Simulation summary

krypton (Kr) [Fm-3m] was studied in r2SCAN meta-GGA, where its median energy of the optical transitions equals 13.58 eV.
Within r²SCAN+D3(BJ), 4H-stannic sulfide [P63mc] (+2% strain along [11-20], no Poisson relaxation) is found to have a median energy of the optical transitions of 5.788 eV, an energy relative to the unstrained cell of 3.569 meV/atom and a uniaxial stress, positive in tension of 2.514 GPa.
scheelite lutetium lithium fluoride was studied in r2SCAN meta-GGA, where its median energy of the optical transitions equals 13.37 eV.
Within Hartree-Fock, CdGe2Br6 [C2/m] (in the PbGe2Br6 lattice) is found to have a median energy of the optical transitions of 12.28 eV.